Calculated properties

Within r²SCAN+rVV10, the reaction O-H* + RuCp2 → O-Ru(C5H5)* + CpH (RuCp2 = bis(cyclopentadienyl)ruthenium) at a full inhibitor layer of bis(dimethylamino)dimethylsilane (bound by SiMe2(NMe2)2 + H* → SiC4H12N* + C2H7N; 0.7 per nm²) on methylated amorphous SiO2 (a model of SiOCH), with 2.8 Si-CH3 and 1.4 OH per nm² (1.45 nm² cell) (remark: one patch of a glass that a learned potential made; the slab may have a lower form) is found to have a TS bond length of the reacting H–C pair of 1.34 Å, a TS bond length of the reacting Ru–O pair of 2.12 Å, a TS bond length of the reacting O–H pair of 1.27 Å, a transition-state Ru···C separation, minimum of 5 reacting pairs of 2.17 Å and a r_TS(Ru–C), longest of 5 reacting contacts of 3.07 Å.